FeAl in P4/mmm by r2SCAN => real part of the relative permittivity at 633 nm 2.7, imaginary dielectric function ε2(633 nm) 14
VP₄ in C2/c by r2SCAN => bare plasma frequency ωpl 2.14 eV, rms band velocity at the Fermi level 3.44 ×10⁵ m/s, ρ·λ 40.7 ×10⁻¹⁶ Ω m², lowest Drude plasma frequency 1.71 eV, maximum plasma frequency 2.77 eV, product of resistivity and electron mean free path along the most favourable axis 29.7 ×10⁻¹⁶ Ω m²
In₃Au₄Ca₂ in Cmce by r2SCAN => real part of the relative permittivity at 633 nm -17, imaginary dielectric function ε2(633 nm) 15
NbFe4Al in F-43m by r2SCAN => absorption cross section per unit volume of a small sphere in water from 400 to 700 nm 12 μm²/μm³, absorption cross section per unit volume of a small sphere in water from 700 to 1350 nm 3.8 μm²/μm³
NiFeZr₆ in Amm2 by r2SCAN => elastic stiffness constant C11 137 GPa, elastic stiffness constant C12 84.8 GPa, elastic stiffness constant C13 91.3 GPa, elastic stiffness constant C22 159 GPa, elastic stiffness constant C23 58.3 GPa, elastic stiffness constant C33 138 GPa
Pt₄Pd₃Fe in I4/mmm by r2SCAN => G-modulus 83.2 GPa, Young's modulus 222 GPa, Poisson's ratio σ 0.34, D_calc 16.2 g cm⁻³, bulk modulus B 224 GPa, A^U 0.48
PuInSc₂O₈ in Cmmm by r²SCAN+U => mean atomic volume 12.7 Å³/atom
WMoB2 in Amm2 by r2SCAN => CIELAB lightness L* 81, redness (a*) 4, CIELAB b* 4, chroma (C*ab) 5